{"compound": "O-covered Ir(111) (0.25 ML, fcc sites, 2×2)", "system": "O atom (bonded to C, and to Ir of the surface) of intact adsorbed acetone, adsorption density 0.98 nm⁻²", "method": "r2SCAN ΔSCF on r2SCAN+rVV10 geometries", "remark": "not checked against measurements", "core-level O 1s binding-energy shift (relative to O bonded to C in gaseous acetone, after adding the adsorbate-free surface's work function) [eV]": -0.11, "initial-state part of the O 1s shift (relative to O bonded to C in gaseous acetone, after adding the adsorbate-free surface's work function) [eV]": 3.16, "final-state (screening) part of the O 1s shift (relative to O bonded to C in gaseous acetone, after adding the adsorbate-free surface's work function) [eV]": -3.27}